## Ca1 Cu1 O2 [Cmmm], (010)-plane biaxial strain: +3%
r2SCAN+D3(BJ) results
volume per atom: 12 Å³/atom

## Nb3Mo3GaGe [R3]
PBEsol results
frequency of the lowest Γ-point optical mode (negative values denote imaginary frequencies): 134.9 1/cm

## Ag3 Br8 Cu1 [R-3m], P = 1 GPa
PBEsol results
average DOS within approximately ±0.4 eV of the Fermi level: 0.824 states/eV per atom

## Bi1 Cl6 Na1 [R-3m]
r²SCAN results
volume per atom: 33 Å³/atom

## CoNiFe6 [Cmmm], +4.5% shear strain between [010] and [100]
r²SCAN results
mean nearest-neighbor separation: 2.412 Å
minimum first-shell distance around Fe: 2.412 Å
first-shell Fe bond distance (max.): 2.517 Å

## 21H-SiC, (0001)-plane biaxial strain: +1.5%
PBEsol results
calculated Eg (direct): 2.597 eV
measured: unstrained SiC (3C, F-43m): smallest direct gap = 6.0 eV (298 K)

## Al4 Cu1 Ir3 La2 [P-4m2]
PBEsol results
frequency of the lowest Γ-point optical mode (negative values denote imaginary frequencies): 48.47 1/cm

## Cu1 F6 Rb1 [R-3m], lattice fixed to that of RbAgF6
HSE06 results
calculated E_gap: 2.6 eV

## Al4 Mg1 Y1 [F-43m]
LDA results
remark: doubtful: it includes the strain energy of another functional's geometry
heat of formation: -0.3 eV/atom

## ordered Sr0.5Ca0.5O2 [C2]
HSE06 results
calculated E_gap: 5.1 eV

## WC-type NbN, +1.5% [1-100]/[0001] shear strain
MS2 results
average DOS within approximately ±0.2 eV of the Fermi level: 0.092 states/eV per atom

## Ti3Nb2VGeSi2 [Amm2]
PBEsol results
average DOS within approximately ±0.2 eV of the Fermi level: 0.861 states/eV per atom

## MgZnSc4Se8 [F-43m], -0.5% biaxial strain in the (001) plane
r²SCAN results
volume per atom: 24 Å³/atom

## Al2 Co3 Cu1 [P3m1], P = 1.5 GPa
LDA results
remark: doubtful
average DOS within approximately ±0.2 eV of the Fermi level: 1.003 states/eV per atom
spin polarisation of the electronic states near the Fermi level: -13.34 %
largest on-site spin moment: 1.037 μB

## Cs1 Te4 Tl1 Y2 [P-6m2]
WC results
hole eff. mass (directional harmonic avg.): 0.505 m₀

## CrGaSe3 [P21/m], spins alternating (010) planes
LDA results
largest on-site spin moment: 3.108 μB

## C2 Cd1 Hf3 [P63/mmc], (11-20)-plane biaxial strain: +0.8%
PET-OMAD-S (machine-learned potential) results
volume per atom: 16 Å³/atom

## Mn1 W5 [Cmmm], magnetic moments reversed on every other (001) plane
PBEsol results
average DOS within approximately ±0.4 eV of the Fermi level: 0.812 states/eV per atom
largest on-site spin moment: 0.842 μB

## Ca1 Cu4 O6 Pb1 [Pmm2]
MACE-MPA-0 (machine-learned potential) results
bulk elastic modulus: 56 GPa

## Al3 Ce2 Pt4 Zn1 [P-4m2], lattice fixed to that of Ce2Pt4ZnSn3
PBEsol+SOC results
magnetic moment per atom: 0.2 μ_B/atom

## N1 Nb1 Ti1 [P4/nmm], lattice fixed to that of NbCrN
r²SCAN results
remark: doubtful
second-order elastic constant C33: 127.3 GPa

## Li1 Nb1 Ru1 Si1 [F-43m]
PBEsol results
volume per atom: 13 Å³/atom

## Au1 Ru2 Y3 [P4/mmm]
LDA results
calculated E_gap: 0.0 eV

## Co1 Ir1 Nb2 Ni8 [P-4m2], uniaxial strain ∥ [100]: -0.8%
PBEsol results
c-axis lattice parameter: 6.566 Å
density: 10.77 g/cm3
mean nearest-neighbor separation: 2.425 Å
minimum first-shell distance around Nb: 2.692 Å
first-shell Nb bond distance (max.): 2.849 Å
strain averaged over the two transverse directions: 0.229 %